Computed values

Compound, System, Method, Remark, log10 of the pseudo-first-order Eyring rate constant per bond in s⁻¹ at 80 °C and 1 mol/L preassociated etchant
the aqueous cleavage of the Si-O bond of Si(OH)F2-OSiH3 (a cluster model of SiO2) by HF2⁻ with NH4⁺, "3 further explicit waters, etchant at 1 mol/L, its parts already together, associative path", r²SCAN-D4/SMD//B3LYP-D4, this method missed its lab check; the change with temperature is unreliable, 7.2